formula; system; theory; remark; transition level below conduction band (+1/-1) [eV]
F on O's site in amorphous InGaZnO4 of low density (4.75 g/cm³); at an O site originally bonded to Ga at 1.88 Å, In at 2.10 Å, In at 2.22 Å, Zn at 2.47 Å; HISS; "a learned potential made the glass; not checked against measurements; one site in one model; may include the glass's own relaxation"; -0.14